Simulation summary

r²SCAN gives IrHf2 (I4/mmm) a formation enthalpy of -0.7 eV atom⁻¹.
HSEsol gives the (100) surface of BaGa2Ge2 (Cmcm) (8.8 Å film) (remark: doubtful: it includes the strain energy of another functional's geometry) a γ_surf of 0.8 J/m2.
r²SCAN gives substitutional Na on the Ta site in A15 SnTa3 (1 in 24) a substitutional energy of 2.3 eV.
GGA-PBEsol predicts that substitutional Al on the Co site in SnCuPdCo (P3m1) (1 in 9) has a density of states within about 0.4 eV of the Fermi energy of 0.869 states/eV per atom.
r2SCAN+SOC gives substitutional Ta on the Ca site (11-fold site) in AuCa2Ge2 (C2/m) (1 in 12) a density of states within about 0.4 eV of the Fermi energy of 0.276 states/eV per atom.
r2SCAN+SOC gives substitutional Sb on the Pd site in Pd2Ti (I4/mmm) (1 in 18) a density of states within about 0.4 eV of the Fermi energy of 0.496 states/eV per atom.
r2SCAN+rVV10 gives the Zr2C(11-20) surface (R-3m) (6.6 Å film) a γ_surf of 2.8 J/m2.
r²SCAN predicts that CuSc2C2 (C2/m) has a computed VBM–CBM gap of 0.0 eV.
r²SCAN predicts that substitutional Zr on the Ca site (next to 10 Cu and 2 Zn) in ZnCu3Ca2 (Fmmm) (1 in 12) has a density of states within about 0.4 eV of the Fermi energy of 0.515 states/eV per atom.
GGA-PBEsol predicts that substitutional P on the N site in Ba2NH (R3m) (1 in 7) has a computed widest band gap in the vicinity of the Fermi level of 1.356 eV and a computed HOMO-LUMO energy gap ΔE_HL of 1.356 eV.
PET-OMAD-S (machine-learned potential) predicts that VY2AsO8 (I-4m2) has a cell volume per atom of 13 Å³ per atom.
HSE predicts that a neutral Si-on-Li antisite defect in BaLi2SiTe4 (I-42m) (32-atom cell, from the pure elements) (remark: doubtful: it includes the strain energy of another functional's geometry) has an E_form of 4.2 eV.